Calculated properties

Calculations on Mg3RuNi2In3 (space group P-62m) with optB88-vdW yield a formation energy of -0.07 eV/atom.
With PBEsol, we obtain for CaAg2SiSe3S (space group P1) (remark: doubtful: it relaxed to a cell whose proportions differ from the given one's by over 8%) a formation energy of -0.71 eV/atom.
With WC, we obtain for ScPtRhZn (space group I-4m2) (remark: doubtful: it includes the strain energy of another functional's geometry) a formation energy of -0.88 eV/atom.
With PET-OMAD-S (machine-learned potential), we obtain for Mg2Cd2S3Se (space group Cm) a formation energy of -0.98 eV/atom.
With PBEsol, we obtain for FeCuAl (space group P4/nmm) a formation energy of -0.23 eV/atom.
With PBEsol, we obtain for Cd2ICl5 (space group C2) a formation energy of -0.87 eV/atom.
Calculations on Be2HgZn3Te6 (space group P3m1) with HSE06 yield a formation energy of -0.47 eV/atom.
Calculations on Cd3S2Se (space group Cmc21) with PET-OMat-S+D3(BJ) (machine-learned potential) yield a formation energy of -0.64 eV/atom.
Calculations on CsRb2WO3F3 (space group R3) with LDA yield a formation energy of -2.80 eV/atom.
Calculations on MgCd2S2Se (space group P1) with LDA (remark: doubtful: it includes the strain energy of another functional's geometry) yield a formation energy of -0.84 eV/atom.
With r2SCAN+rVV10, we obtain for PtAlSi (space group F-43m) a formation energy of -0.77 eV/atom.
With N12, we obtain for CoAlSi (space group F-43m) a formation energy of -0.51 eV/atom.